DFT results

When the reaction 1/2 [RhCl(CO)2]2(g) + 1/3 NH3(g) → Rh(s) + 2 CO(g) + 1/6 N2(g) + HCl(g) is calculated with ωB97M-V with measured sublimation enthalpies (remark: this method missed its lab check), the enthalpy change of the reaction at 298 K is 0.71 eV.
When the reaction MoCp(CO)2(NO)(g) + 2 HCHO(g) → Mo(s) + CO2(g) + 2 C2H2(g) + HCN(g) + 3 CO(g) + 2 H2(g) is calculated with ωB97M-V with measured sublimation enthalpies (remark: this method missed its lab check), the enthalpy change of the reaction at 298 K is 2.65 eV.
When the reaction Ru(PF3)5(g) + 15 H2O(g) → Ru(s) + 15/2 O2(g) + 5 PH3(g) + 15 HF(g) is calculated with ωB97M-V with measured sublimation enthalpies (remark: this method missed its lab check), the enthalpy change of the reaction at 298 K is 46.75 eV.
We ran ωB97M(2) with measured sublimation enthalpies and rev-vdW-DF2's formation energy of the solid on the reaction Cu(hfac)2(g) + 2 [AlCl3]2(g) + 4 H2(g) → CuAl2(s) + 2 Al(hfac)Cl2(g) + 8 HCl(g) (hfac: hexafluoroacetylacetonate) (remark: the same calculation in ωB97M-V missed its lab check) and found that its enthalpy change of the reaction at 298 K is 5.44 eV.